compound & space group & system & functional & remark & result \\
\hline
L1₂-ordered AgPt$_{3}$ & - & r2SCAN-relaxed structure & HSE06 + Boltzmann transport with a constant mean free path & the same calculation in r2SCAN missed its lab check & ordinary weak-field Hall coefficient at 295 K (negative if electron-like) -1.13 ×10⁻¹⁰ m³/C \\
NiSc$_{2}$ & Fd$\bar{3}$m, no. 227 & r2SCAN-relaxed structure & r²SCAN + Boltzmann transport with a constant relaxation time & this method missed its lab check on Hall coefficients for a constant mean free path & ordinary weak-field Hall coefficient at 295 K (negative if electron-like) 11.7 ×10⁻¹⁰ m³/C \\
HgPd$_{5}$As & P4/mmm, no. 123 & r2SCAN-relaxed structure & PBEsol + Boltzmann transport with a constant mean free path & the same calculation in r2SCAN missed its lab check; a component's sign depends on the scattering that is assumed & ordinary weak-field Hall coefficient at 295 K (negative if electron-like) (field along a) 1.54 ×10⁻¹⁰ m³/C; ordinary weak-field Hall coefficient at 295 K (negative if electron-like) (field along c) 1.04 ×10⁻¹⁰ m³/C; ordinary weak-field Hall coefficient at 295 K (negative if electron-like) (averaged over directions) 1.37 ×10⁻¹⁰ m³/C \\
Heusler InPd$_{2}$Lu & - & r2SCAN-relaxed structure & HSE06 + Boltzmann transport with a constant relaxation time & the same calculation in r2SCAN missed its lab check on Hall coefficients for a constant mean free path; the mean Hall coefficient's sign depends on the scattering that is assumed & ordinary weak-field Hall coefficient at 295 K (negative if electron-like) -0.028 ×10⁻¹⁰ m³/C \\
Mo3S3Br & R-3 & r2SCAN structure & r²SCAN with spin–orbit coupling + Boltzmann transport with a constant mean free path & the same calculation in r2SCAN missed its lab check; a component's sign depends on the scattering that is assumed & ordinary weak-field Hall coefficient at 295 K (negative if electron-like) (field along a) 2.47 ×10⁻¹⁰ m³/C; ordinary weak-field Hall coefficient at 295 K (negative if electron-like) (field along c) 0.452 ×10⁻¹⁰ m³/C; ordinary weak-field Hall coefficient at 295 K (negative if electron-like) (averaged over directions) 1.80 ×10⁻¹⁰ m³/C \\
CrB-type YGe & - & r²SCAN meta-GGA geometry, axes labelled b, a, c from longest to shortest & HSE06 + Boltzmann transport with a constant relaxation time & the same calculation in r2SCAN missed its lab check on Hall coefficients for a constant mean free path; a component's sign depends on the scattering that is assumed; so anisotropic that a polycrystal's value can lie far from the mean & ordinary weak-field Hall coefficient at 295 K (negative if electron-like) (field along a) 0.002 ×10⁻¹⁰ m³/C; ordinary weak-field Hall coefficient at 295 K (negative if electron-like) (field along b) 5.83 ×10⁻¹⁰ m³/C; ordinary weak-field Hall coefficient at 295 K (negative if electron-like) (field along c) 9.17 ×10⁻¹⁰ m³/C; ordinary weak-field Hall coefficient at 295 K (negative if electron-like) (averaged over directions) 5.00 ×10⁻¹⁰ m³/C \\
Ir$_{3}$ZrB$_{4}$ & P6$_{3}$/m, no. 176 & r2SCAN-relaxed structure & HSE06 + Boltzmann transport with a constant mean free path & the same calculation in r2SCAN missed its lab check; so anisotropic that a polycrystal's value can lie far from the mean & ordinary weak-field Hall coefficient at 295 K (negative if electron-like) (field along a) -3.77 ×10⁻¹⁰ m³/C; ordinary weak-field Hall coefficient at 295 K (negative if electron-like) (field along c) 6.60 ×10⁻¹⁰ m³/C; ordinary weak-field Hall coefficient at 295 K (negative if electron-like) (averaged over directions) -0.312 ×10⁻¹⁰ m³/C \\
anti-NiAs-type RhB & - & r2SCAN-relaxed structure & LAK + Boltzmann transport with a constant relaxation time & the same calculation in r2SCAN missed its lab check on Hall coefficients for a constant mean free path; a component's sign depends on the scattering that is assumed & ordinary weak-field Hall coefficient at 295 K (negative if electron-like) (field along a) 3.62 ×10⁻¹⁰ m³/C; ordinary weak-field Hall coefficient at 295 K (negative if electron-like) (field along c) 0.630 ×10⁻¹⁰ m³/C; ordinary weak-field Hall coefficient at 295 K (negative if electron-like) (averaged over directions) 2.62 ×10⁻¹⁰ m³/C \\
La7Pt3 & P63mc & r2SCAN structure & LAK + Boltzmann transport with a constant relaxation time & the same calculation in r2SCAN missed its lab check on Hall coefficients for a constant mean free path; the mean Hall coefficient's sign depends on the scattering that is assumed & ordinary weak-field Hall coefficient at 295 K (negative if electron-like) (field along a) 10.2 ×10⁻¹⁰ m³/C; ordinary weak-field Hall coefficient at 295 K (negative if electron-like) (field along c) -6.79 ×10⁻¹⁰ m³/C; ordinary weak-field Hall coefficient at 295 K (negative if electron-like) (averaged over directions) 4.56 ×10⁻¹⁰ m³/C \\
1T-Ta2CS2 & P-3m1 & r2SCAN structure & r²SCAN with spin–orbit coupling + Boltzmann transport with a constant mean free path & the same calculation in r2SCAN missed its lab check; without dispersion, so weakly bound layers or chains may lie too far apart; the mean Hall coefficient's sign depends on the scattering that is assumed; so anisotropic that a polycrystal's value can lie far from the mean; numerically unsure, as it hardly conducts in one direction & ordinary weak-field Hall coefficient at 295 K (negative if electron-like) (field along a) -3.26 ×10⁻¹⁰ m³/C; ordinary weak-field Hall coefficient at 295 K (negative if electron-like) (field along c) -4.60 ×10⁻¹⁰ m³/C; ordinary weak-field Hall coefficient at 295 K (negative if electron-like) (averaged over directions) -3.71 ×10⁻¹⁰ m³/C \\
CuAu-type InMg & - & r2SCAN-relaxed structure & HSE06 + Boltzmann transport with a constant mean free path & the same calculation in r2SCAN missed its lab check; the mean Hall coefficient's sign depends on the scattering that is assumed & ordinary weak-field Hall coefficient at 295 K (negative if electron-like) (field along a) -0.316 ×10⁻¹⁰ m³/C; ordinary weak-field Hall coefficient at 295 K (negative if electron-like) (field along c) -0.100 ×10⁻¹⁰ m³/C; ordinary weak-field Hall coefficient at 295 K (negative if electron-like) (averaged over directions) -0.244 ×10⁻¹⁰ m³/C \\
Pt8In2As & P4/mmm & r2SCAN structure & HSE06 + Boltzmann transport with a constant mean free path & the same calculation in r2SCAN missed its lab check & ordinary weak-field Hall coefficient at 295 K (negative if electron-like) (field along a) 6.68 ×10⁻¹⁰ m³/C; ordinary weak-field Hall coefficient at 295 K (negative if electron-like) (field along c) 9.71 ×10⁻¹⁰ m³/C; ordinary weak-field Hall coefficient at 295 K (negative if electron-like) (averaged over directions) 7.69 ×10⁻¹⁰ m³/C \\
Cu3SbSe4 & I-42m & r2SCAN structure & r²SCAN + Boltzmann transport with a constant relaxation time & this method missed its lab check on Hall coefficients for a constant mean free path & ordinary weak-field Hall coefficient at 295 K (negative if electron-like) (field along a) 8.27 ×10⁻¹⁰ m³/C; ordinary weak-field Hall coefficient at 295 K (negative if electron-like) (field along c) -7.82 ×10⁻¹⁰ m³/C; ordinary weak-field Hall coefficient at 295 K (negative if electron-like) (averaged over directions) 2.90 ×10⁻¹⁰ m³/C \\
RuLuB$_{2}$ & Pnma, no. 62 & crystal structure from r2SCAN, cell edges b, a, c in order of increasing length & HSE06 + Boltzmann transport with a constant relaxation time & the same calculation in r2SCAN missed its lab check on Hall coefficients for a constant mean free path & ordinary weak-field Hall coefficient at 295 K (negative if electron-like) (field along a) 2.02 ×10⁻¹⁰ m³/C; ordinary weak-field Hall coefficient at 295 K (negative if electron-like) (field along b) 5.21 ×10⁻¹⁰ m³/C; ordinary weak-field Hall coefficient at 295 K (negative if electron-like) (field along c) 5.22 ×10⁻¹⁰ m³/C; ordinary weak-field Hall coefficient at 295 K (negative if electron-like) (averaged over directions) 4.15 ×10⁻¹⁰ m³/C \\
In$_{2}$AgNa$_{3}$ & Fd$\bar{3}$m, no. 227 & r2SCAN-relaxed structure & HSE06 + Boltzmann transport with a constant relaxation time & the same calculation in r2SCAN missed its lab check on Hall coefficients for a constant mean free path; may not be converged & ordinary weak-field Hall coefficient at 295 K (negative if electron-like) 19.9 ×10⁻¹⁰ m³/C \\
Rh$_{5}$Zr$_{3}$ & Cmcm, no. 63 & r2SCAN-optimized geometry with lattice parameters b < c < a & r²SCAN + Boltzmann transport with a constant mean free path & this method missed its lab check; a component's sign depends on the scattering that is assumed; the bands' parts of the mean Hall coefficient nearly cancel, so unequal scattering could change even its sign & ordinary weak-field Hall coefficient at 295 K (negative if electron-like) (field along a) -0.058 ×10⁻¹⁰ m³/C; ordinary weak-field Hall coefficient at 295 K (negative if electron-like) (field along b) 0.318 ×10⁻¹⁰ m³/C; ordinary weak-field Hall coefficient at 295 K (negative if electron-like) (field along c) 0.689 ×10⁻¹⁰ m³/C; ordinary weak-field Hall coefficient at 295 K (negative if electron-like) (averaged over directions) 0.316 ×10⁻¹⁰ m³/C \\